Crystal  Symmetry  Functional  Remark  Formation energy [eV per atom]
CsRbAgBi  Ama2  r2SCAN  -  -0.4
AlNbRu4Co2  Pmm2  SevenNet-0 (machine-learned potential)  doubtful: it relaxed to a cell whose proportions differ from the given one's by over 8%  -0.1
ZrTi2Se5Te  P3m1, No. 156  MACE-MPA-0 (machine-learned potential)  doubtful: it includes the strain energy of another functional's geometry  -1.1
cubic perovskite NbCaO3  -  HSE06  -  -2.8
CuScTe2  P-4m2  rev-vdW-DF2  -  -0.7
Mg2ZnSe2Te  I-4m2  SevenNet-0 (machine-learned potential)  -  -0.9
Zr2LaNaO6  R3, No. 146  PBEsol  -  -3.3
SnAl8  I4/mmm, No. 139  r2SCAN  -  0.1